First-principles data

Task: estimate the r2SCAN+rVV10 result for a neutral In_Te center (site 4 of 6) in a sheet of In2BiSbTe6 (20-atom cell) (remark: doubtful).
Answer: work function 4.83 eV

Task: estimate the r2SCAN result for Cu4Y3Si2(001) surface [C2/m, #12] (7.7 Å film).
Answer: work function 3.58 eV